With r2SCAN, we obtain for Li₄RuH₆ (space group R3̄c) a distance to the next valence band of 0.00 eV.
Calculations on BeSnN2 (space group Pna21) with r2SCAN yield a distance to the next valence band of 0.04 eV.